Cd3Zn2SSe4 (R3m) by MACE-MPA-0 (machine-learned potential) -> lowest optical phonon at the zone centre (negative if imaginary) 24.78 cm⁻¹